## P segregated to the Σ11 (113)[1-10] symmetric tilt GB in face-centred cubic Cu, 1.18 solute atoms per nm²
r²SCAN results
remark: this method missed its lab check
most negative segregation energy among the sites, from the most stable site in bulk Cu (negative = attractive): -0.25 eV